monoclinic WMo3Se4Te4 [Pm, #6], neutral tellurium monovacancy (site 3 of 4), 24-atom cell, from the pure elements by rev-vdW-DF2 -> formation enthalpy 2.5 eV
tetragonal silver(I) iodide [I-4m2, #119], neutral iodine monovacancy, under +3% of biaxial strain in the (001) plane, 32-atom cell, Ag-rich by DFT (PBE) (remark: doubtful) -> formation enthalpy 2.3 eV